{"formula": "α-Y2Si2O7", "case": "iron at the yttrium position (Fe_Y)", "xc": "r2SCAN, against HSE06's band edges", "defect's donor level, below the conduction-band bottom [eV]": 6.02, "defect's acceptor level, above the valence-band top [eV]": 2.86, "defect's deepest level, from the nearer band edge [eV]": 2.86}
{"formula": "hexagonal CdTe", "case": "lead at the tellurium position (Pb_Te)", "xc": "r2SCAN+rVV10, against HSE06's band edges", "defect's donor level, below the conduction-band bottom [eV]": 0.94, "defect's acceptor level, above the valence-band top [eV]": 1.06, "defect's deepest level, from the nearer band edge [eV]": 0.67}
{"formula": "orthorhombic SnCa2O4", "sg": "Pbam", "case": "silver at the calcium position (Ag_Ca)", "xc": "r2SCAN, against HSE06's band edges", "defect's donor level, below the conduction-band bottom [eV]": 3.09, "defect's acceptor level, above the valence-band top [eV]": 2.19, "defect's deepest level, from the nearer band edge [eV]": 2.19}
{"formula": "trigonal Bi4As2S3", "sg": "P-3m1", "case": "nitrogen interstitial (N_i)", "xc": "r2SCAN+rVV10, against HSE06's band edges", "defect's donor level, below the conduction-band bottom [eV]": 0.64, "defect's acceptor level, above the valence-band top [eV]": 0.27, "defect's deepest level, from the nearer band edge [eV]": 0.27}
{"formula": "cubic Ag3Ge5P6", "sg": "I-43m", "case": "fluorine interstitial (F_i)", "xc": "r2SCAN, against HSE06's band edges", "defect's donor level, below the conduction-band bottom [eV]": 0.32, "defect's acceptor level, above the valence-band top [eV]": 0.61, "defect's deepest level, from the nearer band edge [eV]": 0.32}
{"formula": "rhombohedral ordered MgSe0.75S0.25", "sg": "R3m", "case": "aluminum interstitial (Al_i)", "xc": "a hydrogen-like model (on r2SCAN+rVV10's band mass)", "remark": "a hydrogen-like estimate", "defect's donor level, below the conduction-band bottom [eV]": 0.07}
{"formula": "monoclinic Sn2Be2AsP3", "sg": "C2", "case": "copper interstitial (Cu_i)", "xc": "a hydrogen-like model (on r2SCAN's band mass)", "remark": "a hydrogen-like estimate", "defect's donor level, below the conduction-band bottom [eV]": 0.03, "defect's deepest level, from the nearer band edge [eV]": 0.03}
{"formula": "Y3AlO6", "sg": "Cmc21", "case": "interstitial F", "xc": "r2SCAN, against HSE06's band edges", "defect's donor level, below the conduction-band bottom [eV]": 4.64, "defect's acceptor level, above the valence-band top [eV]": 1.43}
{"formula": "cubic ordered Cd0.25Zn0.75Se", "sg": "P-43m", "case": "sulfur interstitial (S_i)", "xc": "r2SCAN, against HSE06's band edges", "defect's donor level, below the conduction-band bottom [eV]": 1.73, "defect's deepest level, from the nearer band edge [eV]": 0.36}
{"formula": "rhombohedral NbTaLi2O6", "sg": "R3", "case": "zirconium at the niobium position (Zr_Nb)", "xc": "r2SCAN, against HSE06's band edges", "defect's donor level, below the conduction-band bottom [eV]": 4.11, "defect's acceptor level, above the valence-band top [eV]": 1.03, "defect's deepest level, from the nearer band edge [eV]": 1.03}
{"formula": "monoclinic V2O5", "sg": "C2/m", "case": "molybdenum at the vanadium position (Mo_V)", "xc": "r2SCAN+rVV10, against HSE06's band edges", "defect's donor level, below the conduction-band bottom [eV]": 0.57, "defect's deepest level, from the nearer band edge [eV]": 0.57}
{"formula": "MgCdGe2P4", "sg": "I-4", "case": "Ga on Ge's site", "xc": "r2SCAN, against HSE06's band edges", "defect's donor level, below the conduction-band bottom [eV]": 2.04, "defect's deepest level, from the nearer band edge [eV]": 0.14, "defect's acceptor level, above the valence-band top [eV]": 0.14}
{"formula": "gamma-Mg2GeO4", "case": "interstitial oxygen (O_i)", "xc": "r2SCAN, against HSE06's band edges", "defect's donor level, below the conduction-band bottom [eV]": 3.91, "defect's acceptor level, above the valence-band top [eV]": 4.16, "defect's deepest level, from the nearer band edge [eV]": 1.32}
{"formula": "wurtzite-stannite HgCu2GeS4", "case": "zinc interstitial (Zn_i)", "xc": "r2SCAN, against HSE06's band edges", "defect's donor level, below the conduction-band bottom [eV]": 0.37, "defect's deepest level, from the nearer band edge [eV]": 0.37}
{"formula": "monoclinic Bi2O6S", "sg": "C2/c", "case": "copper interstitial (Cu_i)", "xc": "r2SCAN, against HSE06's band edges", "defect's donor level, below the conduction-band bottom [eV]": 0.90, "defect's acceptor level, above the valence-band top [eV]": 3.14, "defect's deepest level, from the nearer band edge [eV]": 1.27}
{"formula": "B8 MgTe", "case": "iron at the magnesium position (Fe_Mg)", "xc": "r2SCAN+rVV10, against HSE06's band edges", "defect's donor level, below the conduction-band bottom [eV]": 1.15, "defect's deepest level, from the nearer band edge [eV]": 0.36}